nitrided-SiO2/Si(001), Si dangling bond (backed by three Si, a model of the Pb1 centre) near the interface, in the silicon, 0.6 Å away from interface 2; HSE06 (remark: one site in one model; this method failed its lab check); 0/-1 CTL with respect to the VBM of Si: 0.88 eV; energy from the 0/-1 defect level up to the conduction band minimum of silicon: 0.24 eV; (0/-1) charge transition level above the a-SiO2 VBM: 4.65 eV; CTL (0/-1) depth below the a-SiO2 CBM: 2.82 eV